[HSE06-D3(BJ)//r2SCAN+rVV10] amorphous MoO3 with 4.1 OH/nm² (model of the native oxide on Mo), reaction Ru(dmbd)(CO)3 → Ru(dmbd)(CO)2* + CO (Ru(dmbd)(CO)3 = tricarbonyl(2,3-dimethylbutadiene)ruthenium), 1.46 nm² surface unit cell (remark: r2SCAN+rVV10 missed its lab check on barriers; an approximate top, which may be no true saddle; an electron probably moves on adsorption; its electronic state is in doubt; one patch of a glass that a learned potential made): surface reaction barrier starting from the adsorbed state = 1.13 eV